Calculated properties

CHf4N6SiZr4 in P2/m by MACE-MPA-0 (machine-learned potential) (remark: doubtful: the cell and its end members may not have kept one structure) → mixing enthalpy with respect to R-3m Hf2Zr2CN3 and R-3m Hf2Zr2SiN3 99.75 meV/atom